optPBE-vdW run on CrBrI2 (Cmcm) (remark: not the ground state) finished: atomic volume = 35 Å^3/atom
r2SCAN run on KCaTa2O6 (Cmmm) finished: atomic volume = 13 Å^3/atom
SevenNet-0 (machine-learned potential) run on zirconium manganese boride (Zr2Mn6B) (Fm-3m) finished: formation energy per atom = -0.1 eV atom⁻¹
PBEsol run on Nb4SiC3 (P63/mmc), on the lattice of Nb4GaC3 finished: electronic density of states near the Fermi level (within about 0.4 eV) = 0.462 states/eV per atom
SevenNet-0 (machine-learned potential) run on CaSF (C2/m) finished: bulk modulus B = 44 GPa
PET-OMAD-S (machine-learned potential) run on Zr-Cd compound ZrCd2 (I41/amd), -2.25% biaxial strain in the (001) plane finished: E_strain = 7.827 meV atom⁻¹, half-trace of the in-plane stress tensor (compression negative) = -2.853 GPa
PBEsol+SOC run on Mn-Co-Al compound Mn2CoAl (F-43m), -1.5% biaxial strain in the (110) plane finished: maximum local spin moment = 3.007 μ_B, largest orbital moment magnitude on any atom = 0.057 μ_B
MACE-MPA-0 (machine-learned potential) run on cobalt lithium zinc germanide (Co8Li3ZnGe4) (I4/mmm) finished: atomic volume = 12 Å^3/atom